Computed values

r2SCAN+rVV10 predicts that one Ar atom in amorphous hydrogenated silicon-rich nitride (SiN:H) with 13 atomic percent hydrogen (simulation cell Si52N56H16) (at one cell's bottleneck, in a ring of 6 Si and 5 N atoms, centred 0.92 Å from the nearest atom of the undisturbed glass, closest contact Ar to N 2.52 Å, at the transition state) (remark: the glass is a bond-switching model; bonds of the glass change) has a harmonic vibrational frequency of the guest's highest mode with the glass atoms frozen of 350 cm-1 and a 2nd largest harmonic wavenumber of the guest species with the host immobilized of 230 cm-1. r2SCAN on r2SCAN+rVV10 geometries predicts that a Si atom (in Cl3Si; bonded to 3 Cl, and to 3 W of the surface) of the adsorbed product of the step SiCl4 → SiCl3* + Cl* on clean (110) surface of tungsten (surface coverage 0.88 nm⁻²) (remark: the product may have lower forms) has a ground-state q_Bader(Si) of 1.58 e, a final-state Bader charge of Si, including the core-hole charge of 0.89 e and a screening electrons gained by the adsorbate with the core hole (Bader count, which overstates charge transfer) of 1.03. rev-vdW-DF2//r2SCAN+rVV10 gives the reaction N-SiH2(NEt2)* + NH2 → N-SiH2(NEtCHMe)* + NH3 (hydrogen abstraction by a radical; following N-H* + SiH2(NEt2)2 → N-SiH2(NEt2)* + HNEt2; the grafted Si is bonded to one NH of the surface) on β-Si3N4(0001) with 6.0 NH2 and 6.0 NH per nm² (1.50 nm² cell) (remark: not checked against measurements) an energy barrier relative to the adsorbed reactants of -0.05 eV, an ETS relative to the separated reactants of -0.28 eV, a reverse barrier height measured from the adsorbed product state of 0.78 eV and an overall barrier height including desorption, max(Ej − Ei) over all states i and later states j of 0.16 eV. B2GP-PLYP-D3(BJ)//ωB97X-D3(BJ) gives the gas-phase dissociative ionization e⁻ + CrCp(NH2) → Cr(NH2)⁺ + Cp + 2 e⁻ (remark: not checked against measurements; spin-contaminated) a thermochemical reaction threshold ΔE(0 K) of 10.48 eV.